Q: What does r2SCAN+rVV10 give for tetragonal (P42/nmc) ZrO2 with Y on 6.25% of the cation sites and H on 3.12% of the anion sites (stress-free, one quasi-random Zr30Y2O62H2 cell)?
A: The mean BEC of Y is 3.95 e, the mean BEC of Zr is 5.42 e, the mean BEC of O is -2.72 e and the mean BEC of H is -0.97 e.